Calculated properties

At the r2SCAN level, NbSbTi (space group #139) shows a density of states at the Fermi level of 0.60 per eV per atom.
At the HSE06 level, Mg(SCN)2·4H2O (space group #14) shows a theoretical E_gap of 5.4 eV.
At the r2SCAN level, La5RuIr2 (space group Cm) shows an Im ε_inter at ħω = 0.5 eV of 52, an Im ε_inter at ħω = 0.75 eV of 40, an Im ε_inter at ħω = 1 eV of 30, an Im ε_inter at ħω = 1.25 eV of 25, an Im ε_inter at ħω = 1.5 eV of 23 and an Im ε_inter at ħω = 2 eV of 20.
According to r2SCAN, Ge4Ni2Y3 (space group #12) (remark: metallic, and in good metals electrons carry most of the heat) has a B/G ratio of 1.76, a longitudinal wave speed cL of 5.21 km/s, a transverse wave speed cT of 2.96 km/s, a mean sound velocity vm of 3.29 km/s, a characteristic Debye temperature Θ of 365 K and a minimum lattice contribution to the thermal conductivity of 0.86 W/(m·K).
At the r2SCAN level, Au3Ba4Ge20 (space group #223) shows an enthalpy of formation of -0.4 eV per atom.
According to r2SCAN, InNbPd2 (space group #123) has an Im ε_inter at ħω = 0.5 eV of 53, an Im ε_inter at ħω = 0.75 eV of 34, an Im ε_inter at ħω = 1 eV of 21, an Im ε_inter at ħω = 1.25 eV of 19, an Im ε_inter at ħω = 1.5 eV of 19 and an Im ε_inter at ħω = 2 eV of 14.
At the r²SCAN+rVV10 level, FeNbRbTe3 (space group #11) shows a density of states at the Fermi level of 0.056 per eV per atom.
According to r2SCAN, Cd2F6LiNa (space group #146) has an enthalpy of formation of -2.7 eV per atom.
According to r2SCAN, Fe2GaSc6 (space group #71) has an average Bader charge of Sc of 1.14 e, an average Bader charge of Fe of -2.20 e and an average Bader charge of Ga of -2.44 e.
At the r2SCAN level, AsMgRh (space group #129) shows a magnesium electric field gradient (Vzz) of -1.28 ×10²¹ V/m², an EFG asymmetry parameter η at the Mg site of 0.00, a size of the Mg NMR quadrupolar coupling CQ of 6.16 MHz, a highest Mg NQR frequency of 1.85 MHz, a rhodium electric field gradient (Vzz) of -0.44 ×10²¹ V/m² and an EFG asymmetry parameter η at the Rh site of 0.00.
According to r2SCAN, HfNi11P (space group C2/m) has an enthalpy of formation of -0.2 eV per atom.
At the r2SCAN level, Al5NiZr2 (space group #55) shows a shortest Ni–Al bond length of 2.70 Å and a shortest Zr–Al bond length of 2.79 Å.
At the r²SCAN+rVV10 level, C2H7NO3S (space group #14) shows a nitrogen electric field gradient (Vzz) of 2.55 ×10²¹ V/m², an EFG asymmetry parameter η at the N site of 0.24, a size of the N NMR quadrupolar coupling CQ of 1.26 MHz, a highest N NQR frequency of 1.02 MHz, a sulfur electric field gradient (Vzz) of -1.48 ×10²¹ V/m² and an EFG asymmetry parameter η at the S site of 0.68.
At the r2SCAN level, Co2Hf5In4 (space group #55) shows a theoretical SOC-corrected band gap of 0.00 eV.
According to r²SCAN+rVV10, As4Ba2Sn2Sr (space group #12) has a spectral extent of optical hyperbolicity of 0.70 eV and an interband ε2 averaged over 800–2500 nm of 6.3.
According to r²SCAN+rVV10, Cl6LiNa2Sb (space group #146) has a number of electrons in occupied 5s states per Sb atom of 2.0, a Sb 5s-band center vs. VBM (occupied states) of -6.93 eV, a number of electrons in occupied 5p states per Sb atom of 1.9, a number of electrons in occupied 3p states per Cl atom of 5.6 and a Cl 3p-band center vs. VBM (occupied states) of -2.19 eV.